First-principles data

SrTiF6 (R-3m), (11-20) surface, 10.7 Å film by HISS => theoretical minimum direct energy gap 7.537 eV
tetragonal Ba<sub>2</sub>ClInO<sub>3</sub>(100) slab (#129), film 10.5 angstroms in thickness by HISS => theoretical minimum direct energy gap 3.932 eV